Formula	Symmetry	Method	Remark	Result
PtMgBi2O6	P2_1/c	r2SCAN + spin-orbit coupling	-	undoped conductivity over relaxation time (900 K) 0.00037 ×10¹⁸ per Ω m s
Bi2HoO4Cl	P4/mmm	r2SCAN + spin-orbit coupling	-	undoped conductivity over relaxation time (a, 900 K) 0.00020 ×10¹⁸ per Ω m s; undoped conductivity over relaxation time (c, 900 K) 0.00012 ×10¹⁸ per Ω m s
Ga2Se5	C2/m	r2SCAN + spin-orbit coupling	-	undoped conductivity over relaxation time (best conducting, 900 K) 0.0034 ×10¹⁸ per Ω m s; undoped conductivity over relaxation time (second, 900 K) 0.0011 ×10¹⁸ per Ω m s; undoped conductivity over relaxation time (third, 900 K) 0.00057 ×10¹⁸ per Ω m s
AuBiOS	C2/m	r2SCAN + spin-orbit coupling	The undoped crystal's own electrons and holes change the coefficient by 10 μV/K or more up to 10²⁰ per cm³ at 300 K, up to 10²⁰ at 600 K and up to 10²⁰ at 900 K, and the second set's often at heavier doping and lower temperature too. Those values hang on the overlap, and on giving electrons and holes the same relaxation time. r2SCAN can close a real gap. HSE06 gives these bands a gap of 0.03 eV	undoped conductivity over relaxation time (best conducting, 300 K) 22 ×10¹⁸ per Ω m s; undoped conductivity over relaxation time (best conducting, 600 K) 25 ×10¹⁸ per Ω m s; undoped conductivity over relaxation time (best conducting, 900 K) 28 ×10¹⁸ per Ω m s; undoped conductivity over relaxation time (second, 300 K) 11 ×10¹⁸ per Ω m s; undoped conductivity over relaxation time (second, 600 K) 13 ×10¹⁸ per Ω m s; undoped conductivity over relaxation time (second, 900 K) 16 ×10¹⁸ per Ω m s